alpha-cristobalite SiO$_{2}$ in P4$_{1}$2$_{1}$2, No. 92 / HSE06@PBE / calculated VBM–CBM gap 7.4 eV [measured: SiO2 (quartz, P3121): band gap 9.0 eV (approximate)]
CoPtPdNi in P4mm, (110) surface, 5.6 Å film / DFT-PBEsol / E$_{surf}$ 2.4 J/m²